{"formula": "Ru(0001) with no preadsorbed species", "case": "band of the umbrella of CH3 bonded to three Ru (one mode per cell) at the reacting site after the step AlMe2(OiPr) → AlMe(OiPr)* + Me*, 1.0 nm² per periodic cell", "xc": "r2SCAN+rVV10", "remark": "not checked against measurements; the product may have lower forms", "IR intensity per cell from the dynamic dipole normal to the surface [km/mol]": 10}
{"formula": "hydroxyl-covered (0001) face of alpha-Al₂O₃ with 15.3 bridged OH groups/nm²", "case": "band of the antisymmetric C-H stretch of CH3 bonded to C (mixed with the antisymmetric C-H stretch of CH2 bonded to C and Zn; 2 modes per cell) at the reacting site after the step O-SiMe3* + ZnEt2 → O-ZnEt* + SiMe3Et (earlier: SiMe3(NMe2) binds at O-H and loses NMe2 as HNMe2), 1.4 nm² per periodic cell", "xc": "r2SCAN+rVV10", "remark": "not checked against measurements; the product may have lower forms", "IR intensity per cell from the dynamic dipole normal to the surface [km/mol]": 66}
{"formula": "α-cristobalite SiO2(101) with 4.9 single silanols per nm²", "case": "band of the Si-O stretch of OH bonded to Si (mixed with the bend of OH bonded to Si; motion of the slab's own bonds; 7 modes per cell) at the reacting site before the step O-SiMe3* + Al2Me6 → O-Al2Me5* + SiMe4 (earlier: SiMe3(NMe2) binds at O-H and loses NMe2 as HNMe2), 1.6 nm² cell", "xc": "rev-vdW-DF2", "remark": "not checked against measurements", "IR intensity per cell from the dynamic dipole normal to the surface [km/mol]": 490}
{"formula": "amorphous InGaZnO₄ with a surface OH density of 6.9 nm⁻²", "case": "band of the Si-O stretch of OH bonded to Si (mixed with the Si-O stretch of O bonded to Ga and Si; one mode per cell) at the reacting site after the step O-Si(SiCl3)Cl2* + H2O → O-Si(SiCl3)Cl(OH)* + HCl (earlier: Si2Cl6 binds at O-H and loses Cl as HCl; SiCl3 = trichlorosilyl), 1.2 nm² per periodic cell", "xc": "rev-vdW-DF2", "remark": "not checked against measurements; one small patch, and a learned potential made the glass; the product may have lower forms", "IR intensity per cell from the dynamic dipole normal to the surface [km/mol]": 0.2}